H₂O on unpassivated, bare Ti(0001), molecular adsorption, coverage 0.84 nm⁻²
functional: r2SCAN+rVV10
remark: this method missed its lab check; the slab's magnetism is unchecked; the slab's magnetism is probably much exaggerated; at best metastable, as a reacted form is lower in r2SCAN+rVV10
E_ads (negative for stable adsorption): -0.70 eV

tricarbonyl(2,3-dimethylbutadiene)ruthenium adsorbed on bare RuAl(110), coverage 1.00 per nm², intact
functional: r2SCAN+rVV10
remark: this method missed its lab check; at best metastable, as a reacted form is lower in r2SCAN+rVV10
E_ads (negative for stable adsorption): -4.56 eV

benzene adsorbed on bare C54-TiSi2(001), molecular adsorption, coverage 0.64 nm⁻²
functional: r2SCAN+rVV10
remark: not checked against measurements; the thin slab distorts; the surface is metastable, as it has a lower form
E_ads (negative for stable adsorption): -0.75 eV

Si(100)-(2×1) with one F on each dimer atom and adsorbed H₂S, molecular adsorption, coverage 0.85 nm⁻²
functional: RPBE-D3//r2SCAN+rVV10
remark: not checked against measurements
E_ads (negative for stable adsorption): -0.24 eV

H₂ on the (110) surface of molybdenum precovered with 8.9 chlorine atoms per nm², surface cell area 1.12 nm²
functional: r2SCAN+rVV10//rev-vdW-DF2
remark: the same calculation in rev-vdW-DF2 missed its lab check on clean surfaces
adsorption energy (negative values indicate binding): -0.05 eV

Hf(NEt2)4 adsorbed on TiN(111), with a full layer of O in the places of the next N, and H on one O in three, molecular adsorption, coverage 0.62 nm⁻²
functional: r2SCAN+rVV10
remark: not checked against measurements; an idealized termination; at best metastable, as a reacted form is lower in r2SCAN+rVV10
E_ads (negative for stable adsorption): -1.46 eV

acetic acid adsorbed on bare β-Si3N4(0001), molecular adsorption, coverage 0.67 nm⁻²
functional: CCSD(T)-corrected RPA+rSE//r2SCAN+rVV10
remark: not checked against measurements; the cluster correction is less sure than usual; the surface is metastable, as it has a lower form; at best metastable, as a reacted form is lower in r2SCAN+rVV10
E_ads (negative for stable adsorption): -2.40 eV

N₂H₄ adsorbed on the Ru(10-15) surface
functional: optB88-vdW//rev-vdW-DF2
remark: the same calculation in rev-vdW-DF2 missed its lab check
adsorption energy (negative values indicate binding): -2.00 eV
E_f (vs. NH₃(g), H₂(g)): -0.12 eV

CH₄ adsorbed on hydroxylated monoclinic HfO₂(-111) with 2.3 × 10¹⁴ terminal and 2.3 × 10¹⁴ bridging OH per cm², molecular adsorption, coverage 0.76 nm⁻²
functional: ωB97M-V//r2SCAN+rVV10
remark: not checked against measurements
E_ads (negative for stable adsorption): -0.31 eV

B2H6 adsorbed on a free monolayer of MoS2, coverage 0.72 per nm², intact
functional: RPBE-D3//r2SCAN+rVV10
remark: not checked against measurements
E_ads (negative for stable adsorption): -0.26 eV

AlMe2(OiPr) adsorbed on bare α-quartz SiO2(0001), closed by siloxane bridges, coverage 0.70 per nm², intact
functional: rev-vdW-DF2//r2SCAN+rVV10
remark: not checked against measurements; counts from the monomer, though the vapour can be largely dimers
E_ads (negative for stable adsorption): -0.88 eV

Bi(OtBu)3 adsorbed on hydroxylated α-Al2O3(0001), with 15.3 bridging OH per nm², molecular adsorption, coverage 0.73 nm⁻²
functional: rev-vdW-DF2//r2SCAN+rVV10
remark: not checked against measurements
E_ads (negative for stable adsorption): -1.62 eV

CH₃OH(ads) on IrAl(110) with Al/Ir termination
functional: optB88-vdW//rev-vdW-DF2
remark: the same calculation in rev-vdW-DF2 missed its lab check
adsorption energy (negative values indicate binding): -0.83 eV
energy of formation from CH₄(g), H₂O(g) and H₂(g): 0.32 eV

acetylacetone (enol) adsorbed on Ge(100)-(2×1), with one H on each dimer atom, molecular adsorption, coverage 0.78 nm⁻²
functional: HSE06-D3//r2SCAN+rVV10
remark: not checked against measurements
E_ads (negative for stable adsorption): -0.51 eV

SiHCl₃ adsorption on clean Ia-3 Y₂O₃(111), molecular adsorption, coverage 0.52 nm⁻²
functional: ωB97M-V//r2SCAN+rVV10
remark: not checked against measurements; at best metastable, as a reacted form is lower in r2SCAN+rVV10
E_ads (negative for stable adsorption): -1.83 eV

adsorbed CH₃F on clean CoSi₂(111) with a Si–Co–Si triple layer as the outermost layer, molecular adsorption, coverage 0.91 nm⁻²
functional: rev-vdW-DF2
remark: not checked against measurements
E_ads (negative for stable adsorption): -0.18 eV

ZrCl4 adsorbed on bare AlN(10-10), coverage 1.08 per nm², intact
functional: r2SCAN+rVV10
remark: not checked against measurements
E_ads (negative for stable adsorption): -5.33 eV

AlMe2Cl adsorbed on fluorinated wurtzite ZnO(0001), with 5.6 bridging F per nm², molecular adsorption, coverage 0.92 nm⁻²
functional: ωB97M-V//r2SCAN+rVV10
remark: not checked against measurements; the slab has an unscreened polarization field; counts from the monomer, though the vapour can be largely dimers; at best metastable, as a reacted form is lower in r2SCAN+rVV10; a bond of the surface opens
E_ads (negative for stable adsorption): -2.49 eV

HfCl₄/H(1 ML, fcc)/Co(0001), molecular adsorption, coverage 1.19 nm⁻²
functional: r2SCAN+rVV10
remark: not checked against measurements
E_ads (negative for stable adsorption): -0.48 eV

imidazole adsorbed on diamond(100)-(2×1), with one H on each dimer atom, molecular adsorption, coverage 0.99 nm⁻²
functional: HSE06-D3//r2SCAN+rVV10
remark: not checked against measurements
E_ads (negative for stable adsorption): -0.37 eV

H₂ adsorbed at the Ni-terminated (100) face of δ-Ni₂Si, with axes b < a < c
functional: r2SCAN+rVV10//rev-vdW-DF2
remark: the same calculation in rev-vdW-DF2 missed its lab check
adsorption energy (negative values indicate binding): -0.73 eV

CH₃NCH₂ adsorbed on θ-CuAl₂(001) with Al termination
functional: rev-vdW-DF2
remark: this method missed its lab check
adsorption energy (negative values indicate binding): -2.39 eV
energy of formation from CH₄(g), NH₃(g) and H₂(g): 0.72 eV

Nb(CH₃O)₅ on Si-terminated NbSi₂(10-12)
functional: rev-vdW-DF2
remark: this method missed its lab check
adsorption energy (negative values indicate binding): -2.50 eV
energy of formation from Nb(s), CH₄(g), H₂O(g) and H₂(g): 0.02 eV

BuSH adsorbed on Si0.5Ge0.5(100)-(2×1), with one H on each dimer atom, molecular adsorption, coverage 0.82 nm⁻²
functional: r2SCAN+rVV10
remark: not checked against measurements; one random arrangement of the alloy
E_ads (negative for stable adsorption): -0.40 eV